DFT results

Formula  Symmetry  expt.  Method  Result
CuAsTe2  Pnma, orthorhombic  -  r²SCAN+rVV10  quadrupole coupling size (Cu) 3.66 MHz; highest NQR line (Cu) 1.88 MHz
MnTiB4  P6/mmm, hexagonal  -  r2SCAN meta-GGA  mean Bader charge (Ti) 1.54 e; mean Bader charge (Mn) 0.99 e; mean Bader charge (B) -0.63 e
Sn3NiMg  Cmmm, orthorhombic  -  r2SCAN meta-GGA  states at Fermi level with spin-orbit coupling 0.32 per eV per atom
ScNi4Cd  F-43m  -  r2SCAN meta-GGA  colour CIELAB (L*) 81; colour CIELAB (a*) 4; colour CIELAB (b*) 10; colour CIELAB (C*) 11
filled Re3B-type V3PN  -  -  r2SCAN meta-GGA  states at the Fermi level 0.63 per eV per atom
PaLiKS3  Cmcm, orthorhombic  -  r2SCAN meta-GGA  nearest neighbours (Li–S) 2.38 Å; nearest neighbours (Pa–S) 2.75 Å; nearest neighbours (K–S) 3.25 Å
Al4RhMg  Pmma, orthorhombic  -  r2SCAN meta-GGA  resistivity times mean free path along worst axis 28.9 ×10⁻¹⁶ Ω m²
anticotunnite Li2O  -  bulk modulus 188 GPa (anti-cottunite)  r2SCAN meta-GGA  bulk modulus 80 GPa
Au2SeCl2  P-1, triclinic  -  r2SCAN meta-GGA  r2SCAN gap without the coupling 0.27 eV
ZnCu2Ti2  I4/mmm, tetragonal  -  r2SCAN meta-GGA  mean Bader charge (Cu) -0.71 e; mean Bader charge (Zn) 0.07 e
Ca2NpIr3  R-3m  -  r2SCAN meta-GGA  resistivity times mean free path along worst axis 22.1 ×10⁻¹⁶ Ω m²; spin polarisation of current -22 %
Au2AgBa  R-3m, rhombohedral  -  r2SCAN meta-GGA  states at Fermi level with spin-orbit coupling 0.23 per eV per atom